DFT results

SrCr2Sb2 in P-3m1 by r²SCAN -> density of states N(E) averaged over approximately EF ± 0.2 eV 0.300 states/eV per atom, spin polarisation near the Fermi level 100 %, largest local magnetic moment (spin contribution) 3.930 μB